Computed values

## Sr₆Nb₂O₁₁ (P1, no. 1)
r2SCAN results
square of the largest thickness-shear coupling factor k: 0.5 %
max. e31,f (clamped film): 0.23 C m⁻²
energy-harvesting figure of merit FOM_max: 0.34 GPa

## ordered ZnTe₀.₅Se₀.₅ (Cm, no. 8)
r²SCAN+rVV10 and r²SCAN results
square of the largest thickness-shear coupling factor k: 0.0 %
max. e31,f (clamped film): 0.03 C m⁻²
energy-harvesting figure of merit FOM_max: 0 GPa